{"formula": "hydroxylated monoclinic ZrO2(-111), with 4.5 bridging OH per nm²", "case": "ordered monolayer of the silanetriol C8H20O3Si (O-H* + R-Si(OH)3 → O-Si(OH)2R* + H2O, R = octyl)", "xc": "optB88-vdW on rev-vdW-DF2 geometries", "remark": "this kind of calculation missed its lab check; the silanes aren't cross-linked; at one density or more, includes a rearrangement of the surface; at one density or more, protons moved, so the layer isn't quite the equation's product", "surface coverage giving the lowest energy per molecule, out of 2.25 and 4.51 [molecules/nm²]": 2.25}
{"formula": "bare Co(0001)", "case": "ordered monolayer of the carboxylic acid C13H23F3O2 (R-COOH → RCOO* + ½ H2, R = 12,12,12-trifluorododecyl)", "xc": "r2SCAN+rVV10 on rev-vdW-DF2 geometries", "remark": "this kind of calculation missed its lab check", "grafting density giving the lowest per-molecule energy (of 3.17, 3.81 and 4.76) [molecules/nm²]": 4.76}
{"formula": "hydroxylated rutile SnO2(110), with 4.7 terminal OH and 4.7 bridging OH per nm²", "case": "ordered monolayer of the silanetriol C6H8O3Si (O-H* + R-Si(OH)3 → O-Si(OH)2R* + H2O, R = phenyl)", "xc": "r2SCAN+rVV10 on rev-vdW-DF2 geometries", "remark": "this kind of calculation missed its lab check; sensitive to the slab's thickness; the silanes aren't cross-linked; at one density or more, includes a rearrangement of the surface", "surface coverage giving the lowest energy per molecule, out of 3.11 and 4.66 [molecules/nm²]": 3.11}
{"formula": "bare Ta(110)", "case": "ordered monolayer of the alkyne C12H5F17 (R-C≡CH → RCC* + ½ H2, R = 1H,1H,2H,2H-perfluorodecyl)", "xc": "BEEF-vdW on rev-vdW-DF2 geometries", "remark": "this kind of calculation missed its lab check", "grafting density giving the lowest per-molecule energy (of 2.61, 3.26 and 3.72) [molecules/nm²]": 3.26}